Computed values

Task: estimate the LAK result for Fe2 Pd1 Pt1 in No. 12.
Answer: near-Fermi-level density of states (DOS, window half-width ≈ 0.2 eV) 0.697 states/eV per atom, average band velocity magnitude at E_F 4.162 10⁵ m/s, spin polarisation near the Fermi level -64.86 % and largest local magnetic moment (spin contribution) 3.165 μ_B

Q: What does revTPSS give for Hf1 N5 Nb2 Zr2 in No. 160 (-0.8% (0001) biaxial strain)?
A: The near-Fermi-level density of states (DOS, window half-width ≈ 0.2 eV) is 0.344 states/eV per atom.

Task: estimate the DFT-PBEsol result for Al2 Co1 Ni1 in No. 123.
Answer: near-Fermi-level density of states (DOS, window half-width ≈ 0.2 eV) 0.573 states/eV per atom and average band velocity magnitude at E_F 3.817 10⁵ m/s

Task: estimate the DFT-PBEsol result for A15 Cr₃Ge (-2% [110] uniaxial strain).
Answer: near-Fermi-level density of states (DOS, window half-width ≈ 0.2 eV) 0.736 states/eV per atom, elastic strain energy 5.402 meV per atom and σ_uniaxial (tensile > 0) -7.535 GPa

Q: What does DFT-PBEsol give for Ag1 Co1 in No. 187?
A: The near-Fermi-level density of states (DOS, window half-width ≈ 0.2 eV) is 1.171 states/eV per atom, the average band velocity magnitude at E_F is 3.013 10⁵ m/s, the spin polarisation near the Fermi level is -73.90 % and the largest local magnetic moment (spin contribution) is 1.806 μ_B.

Q: What does DFT (LDA) give for Ag1 Al2 Cu1 in No. 187 (+2% (10-10) biaxial strain)?
A: The near-Fermi-level density of states (DOS, window half-width ≈ 0.2 eV) is 0.257 states/eV per atom.

Task: estimate the DFT-PBE result for Ge2 Ta1 in No. 139.
Answer: near-Fermi-level density of states (DOS, window half-width ≈ 0.2 eV) 0.285 states/eV per atom and average band velocity magnitude at E_F 7.742 10⁵ m/s

Task: estimate the DFT-PBE result for AuCuMn2As2 in P-4m2.
Answer: near-Fermi-level density of states (DOS, window half-width ≈ 0.2 eV) 0.463 states/eV per atom, spin polarisation near the Fermi level -2.35 % and largest local magnetic moment (spin contribution) 3.447 μ_B

Task: estimate the DFT-PBEsol result for Mn3 Ni2 Pt3 in No. 99 (keeping the Mn₃Co₃Ni₂ lattice).
Answer: near-Fermi-level density of states (DOS, window half-width ≈ 0.2 eV) 0.915 states/eV per atom

Task: estimate the DFT (LDA) result for Cr3 Pb1 in No. 223 (remark: doubtful).
Answer: near-Fermi-level density of states (DOS, window half-width ≈ 0.2 eV) 0.945 states/eV per atom

Q: What does DFT-PBE give for ordered PtS₀.₅Se₁.₅ in No. 156 (remark: doubtful)?
A: The near-Fermi-level density of states (DOS, window half-width ≈ 0.2 eV) is 0.209 states/eV per atom.

Q: What does revPBE give for a sheet of ReSSe?
A: The near-Fermi-level density of states (DOS, window half-width ≈ 0.2 eV) is 0.543 states/eV per atom.

Task: estimate the PW91 result for MnFeO2 in I41/amd.
Answer: near-Fermi-level density of states (DOS, window half-width ≈ 0.2 eV) 0.692 states/eV per atom, spin polarisation near the Fermi level -47.99 % and largest local magnetic moment (spin contribution) 4.088 μ_B

Q: What does DFT-PBEsol give for Pb2 Si3 in No. 8 (remark: doubtful)?
A: The near-Fermi-level density of states (DOS, window half-width ≈ 0.2 eV) is 0.081 states/eV per atom.

Task: estimate the DFT-PBE result for ordered MnHg₀.₅Cd₀.₅ in No. 225 (uniaxial [111] strain of +2.4%, laterally clamped).
Answer: near-Fermi-level density of states (DOS, window half-width ≈ 0.2 eV) 0.586 states/eV per atom, average band velocity magnitude at E_F 4.166 10⁵ m/s, largest local magnetic moment (spin contribution) 3.806 μ_B and σ_uniaxial (tensile > 0) 3.379 GPa

Q: What does DFT-PBEsol give for Ba2MnFeO6 in P4/mmm?
A: The near-Fermi-level density of states (DOS, window half-width ≈ 0.2 eV) is 0.333 states/eV per atom, the spin polarisation near the Fermi level is 59.64 % and the largest local magnetic moment (spin contribution) is 2.807 μ_B.